Simulation summary

| compound | space group | method | result |
|---|---|---|---|
| InAl3P2Sb2 | Cm, No. 8 | HSE06 | P–neighbour distance averaged over the 4 closest atoms 2.475 Å |
| Mg2Ge2AsP3 | C2, No. 5 | r2SCAN | P–neighbour distance averaged over the 4 closest atoms 2.438 Å; As–neighbour distance averaged over the 4 closest atoms 2.513 Å |